compound & space group & case & functional & remark & substitutional energy [eV] \\
\hline
ferroelectric orthorhombic HfO2 & - & P_{O} (3-fold site), 1 in every 16 substituted & optB88-vdW & doubtful: it includes the strain energy of another functional's geometry & 8.4 \\
ordered GaAs0.5Sb0.5 & No. 160 & Sn_{Sb} (site 2 of 2), 1 in every 8 substituted & r²SCAN & doubtful & 0.7 \\
Rb2MoAgCl6 & No. 225 & S_{Cl}, 1 in every 18 substituted & PET-OMat-S+D3(BJ) (machine-learned potential) & - & 1.5 \\
6H-SiC & P63mc & Sb substituting for Si (site 2 of 3), 1 in 24 & SevenNet-0 (machine-learned potential) & - & 3.5 \\
ordered W0.5Mo0.5S0.5Se1.5 & No. 31 & vanadium replacing molybdenum, 1 in every 4 substituted & r2SCAN+rVV10 & doubtful: it includes the strain energy of another functional's geometry & 0.0 \\
Ga2Al2As3Sb & Pmm2 & Ge substituting for Sb, 1 in 4 & PBE & doubtful: it includes the strain energy of another functional's geometry & 0.7 \\
SrGaAl2As & No. 156 & Si_{Ga}, 1 in every 6 substituted & vdW-DF & doubtful: it includes the strain energy of another functional's geometry & -0.2 \\
Sr2GaTaO6 & No. 87 & F_{O} (4-fold site), 1 in every 18 substituted & SevenNet-l3i5 (machine-learned potential) & - & 0.3 \\
Li2AgSn & No. 216 & Pd_{Ag}, 1 in every 8 substituted & r²SCAN & - & -0.8 \\
ordered In0.5Ga0.5Se & No. 187 & Hg_{In}, 1 in every 8 substituted & optB88-vdW & doubtful: it includes the strain energy of another functional's geometry & 1.2 \\
Mg2Hg2SeS3 & Fmm2 & Sb substituting for S (site 1 of 2), 1 in 12 & PET-MAD-S 1.6 (machine-learned potential) & - & 2.5 \\
ordered Ge0.375Si0.625 & No. 1 & Al_{Ge} (site 1 of 3), 1 in every 12 substituted & RPBE & doubtful: it includes the strain energy of another functional's geometry & 0.6 \\
TaNbAl6 & Cmmm & Hf substituting for Nb, under -0.75% of biaxial strain in the (010) plane ({001} on the underlying tetragonal axes), 1 in 4 & r²SCAN & - & 0.4 \\
Ti4InAlC2 & P-6m2 & Zn substituting for Al, 1 in 4 & PBE & doubtful: it includes the strain energy of another functional's geometry & 0.7 \\
Ru8CuAl7 & No. 139 & In_{Al} (site 2 of 3), 1 in every 14 substituted & PBEsol & - & 1.9 \\
B2NP & No. 8 & O_{N} (site 1 of 3), 1 in every 8 substituted & PBEsol & doubtful: it includes the strain energy of another functional's geometry & -1.2 \\